DFT results

With r²SCAN+rVV10, we obtain for monoclinic I2 Pu1 S2 (C2/m) a hole DOS effective mass of 9.9 m_e, a valence band effective density of states N_v at room temperature of 7.9e+20 per cm³ and a ΔE to next VB (same spin) of 0.00 eV.
With r²SCAN+rVV10, we obtain for orthorhombic Ag1 Cl2 S1 Sb1 (Cmcm) a hole DOS effective mass of 1.6 m_e, a valence band effective density of states N_v at room temperature of 4.8e+19 per cm³ and a valence-band separation E_v1 − E_v2 of 0.33 eV.
Calculations on PdTeBr2 (P-1) with r²SCAN+rVV10 yield a hole DOS effective mass of 1.6 m_e, a valence band effective density of states N_v at room temperature of 5.1e+19 per cm³ and a valence-band separation E_v1 − E_v2 of 0.08 eV.
Calculations on monoclinic F4 O2 Zn2 (C2/m) with r²SCAN+rVV10 yield a hole DOS effective mass of 13 m_e, a valence band effective density of states N_v at room temperature of 1.2e+21 per cm³ and a ΔE to next VB (same spin) of 0.16 eV.